DFT results

m-hafnium dioxide, nearest-neighbor La_{Hf}–V_{O} pair, on the O site with 3 Hf neighbours at a mean 2.08 Å, net spin 0 μB at charge +1 and 1 μB at charge 0 / HISS (remark: such values missed their lab check) / lattice relaxation energy in charge state +1, starting from the relaxed structure of charge state 0: 1.31 eV / Huang-Rhys parameter for charge state +1, from the relaxed geometry of charge state 0: 42 / energy of the effective phonon mode at charge +1, 1D configuration coordinate for the +1/0 transition: 27 meV / lattice relaxation energy in charge state 0, starting from the relaxed structure of charge state +1: 1.37 eV / Huang-Rhys parameter for charge state 0, from the relaxed geometry of charge state +1: 40 / energy of the effective phonon mode at charge 0, 1D configuration coordinate for the +1/0 transition: 30 meV
reaction C2H5Br(g) + e⁻ → C2H5(g) + Br⁻(g), parent molecule: bromoethane / PBE0-D3(BJ)//ωB97X-D3(BJ) (remark: not checked against measurements) / thermochemical onset at 0 K: -0.33 eV
perovskite BaTiO3 with 2 substitutional Ga_Ti and 1 V_O in 8 formula units, lowest arrangement found, stress-free, space group P4mm, pseudocubic axes a ≤ b ≤ c / DFT-LDA (remark: not checked against measurements; the cell is polar, so this may be a frozen ferroelectric's response; includes local shifts around the defects) / ionic polarisation using formal charges: 12.6 μC/cm²
H-covered 4H-SiC(0001), reaction AlCH3(g) + H* → AlH(CH3)* (insertion in a surface bond) at a surface Si atom, 0.98 nm² cell / r2SCAN+rVV10 (remark: not checked against measurements) / E_ads before reaction (negative = bound): -0.23 eV / ΔE_rxn from the separated reactants to the product: -1.43 eV
Si–N bond cleavage in SiH3–NHSiH3 (cluster model of H-rich nitride or polysilazane) by HF in aqueous solution, 3 further explicit waters, etchant at 1 mol/L, associative path / DLPNO-CCSD(T)/CBS//B3LYP-D4 plus ωB97M-V/SMD solvation (remark: this method missed its lab check; the change with temperature is unreliable; ωB97M-V's Si-N barriers are far below those from measured etch rates) / per-bond log10 TST rate (rate in s⁻¹) for 1 M etchant at T = 80 °C: 2.1
gas-phase ion-pair formation e⁻ + SnF4(PMe3) → SnF3(PMe3)⁺ (as loosely held pieces) + F⁻ + e⁻ / ωB97M-V//ωB97X-D3(BJ) (remark: not checked against measurements) / thermochemical onset at 0 K: 6.41 eV
gas-phase oxygen transfer MoO2(acac)2 + CO → MoO(acac)2 + CO2, acac: acetylacetonate / r2SCAN-D4//ωB97X-D3(BJ) (remark: the same calculation in ωB97M-V missed its lab check on activation energies; spin-contaminated) / activation enthalpy ΔH‡ at 298 K for the singlet pathway from isolated reactants: 83.9 kJ/mol
aqueous cleavage of the Si-O bond of Si(CH2SiH3)(OH)2-OSiH3 (a cluster model of a low-k film or a silane's monolayer) by H3PO4, 3 further explicit waters, etchant at 1 mol/L, an alternative to the lowest path found, associative path / ωB97M-V/SMD//B3LYP-D4 (remark: this method missed its lab check) / activation free energy at 25 °C (largest rise from the reactants or any earlier minimum): 89.9 kJ/mol